We ran r²SCAN on LiZn2AlO4 (space group I-42m) and found that its calculated band gap is 3.08 eV. We ran PBEsol on Na2ThAs2 (space group P-3m1, #164) and found that its energy of formation is -0.81 eV/atom. When Ti2NiPtGe2 (space group P-4m2) is calculated with PET-OMAD-S (machine-learned potential), the bulk modulus is 152 GPa. When Sc2Se2O6ClF (space group Pm, #6) is calculated with PBEsol, the transverse speed of sound in a polycrystal is 2.472 km/s and the elastic Debye temperature is 322.3 K. When Ta2Ru2RhCo3 (space group C2/m, #12) is calculated with LDA, the calculated band gap is 0.00 eV. When YCuInGa4 (space group P4/mmm, #123) is calculated with SevenNet-0 (machine-learned potential), the shear modulus (Hill average) is 11.23 GPa, the Young's modulus (Hill average) is 31.68 GPa, the elastic constant C11 is 69.29 GPa, the elastic constant C12 is 51.45 GPa, the elastic constant C13 is 48.25 GPa and the elastic constant C33 is 100.6 GPa. We ran HSE06 on SrMgAg2Zn2 (space group P-3m1, #164) and found that its bulk modulus is 47 GPa. When KNaIn2Br4 (space group P2/m) is calculated with SCAN, the calculated band gap is 2.83 eV. When MgLa2VO6 (space group R-3, #148) is calculated with r²SCAN, the largest spin moment on one atom is 0.832 μB. We ran SCAN+rVV10 on Cu2ZnSiS2Te2 (space group C2) (-1.5% biaxial strain in the (001) plane) and found that its volume is 21.1 Å³/atom. When GaAlSe2 (space group P-6m2) is calculated with rVV10 (remark: without LO-TO splitting), the top optical phonon is 439 cm-1. We ran SevenNet-0 (machine-learned potential) on Ca2Cu (space group I4/mmm, #139) (remark: without LO-TO splitting) and found that its top optical phonon is 183 cm-1. When YNi4In (space group F-43m, #216) is calculated with PBEsol, the calculated band gap is 0.00 eV. We ran r²SCAN on HfGa5 (space group Cmmm, #65) (on the lattice of HfAl5) and found that its density of states within about 0.2 eV of the Fermi level is 0.420 states/eV per atom. We ran r²SCAN on Ba2MgAgAu4Zn4 (space group C2/m, #12) and found that its volume is 22.3 Å³/atom. When CdBiO2I (space group I4mm, #107) is calculated with PBEsol, the volume is 20.2 Å³/atom.